Simulation summary

BaSrCa<sub>3</sub>O<sub>5</sub> (Cm, no. 8)
functional: GGA-PBEsol
calculated band gap: 2.97 eV